Calculations on ordered TaTe₂.₅Se₁.₅ (Pm) with r2SCAN yield a volume of 27.5 Å³/atom.